Computed values

Compound, Space group, Theory, Young's modulus [GPa]
LaNiC2, Cc, r2SCAN meta-GGA, 188